First-principles data

According to rev-vdW-DF2, Al(Me-amd) adsorbed on Al-terminated RuAl(100) (Me-amd: N,N'-dimethylacetamidinate) has a minimum Al(ads)-Al(surf) bond distance of 2.53 Å, a nearest-neighbour N_ads–Al_surf distance of 2.05 Å, a nearest-neighbour C_ads–Al_surf distance of 2.04 Å, an Al–N bond distance in the adsorbate of 1.96 Å, a longest C-N bond length in the adsorbate of 1.55 Å and an Al–C bond distance in the adsorbate of 2.50 Å.
At the rev-vdW-DF2 level, AlH3 on Al-terminated Al3Ta(110) shows a minimum Al(ads)-Al(surf) bond distance of 2.63 Å, a nearest-neighbour Al_ads–Ta_surf distance of 2.79 Å, a nearest-neighbour H_ads–Al_surf distance of 1.74 Å and a longest Al-H bond length in the adsorbate of 1.79 Å.
According to rev-vdW-DF2, Al(CH3CH(CH2)CH3)2Cl adsorbed on Al-terminated θ-CuAl2(001) has a minimum Al(ads)-Al(surf) bond distance of 2.83 Å, a nearest-neighbour Cl_ads–Al_surf distance of 2.39 Å, an Al–C bond distance in the adsorbate of 2.00 Å, a r_max(C–C), adsorbate-internal bonds of 1.54 Å and an Al–Cl bond distance in the adsorbate of 2.33 Å.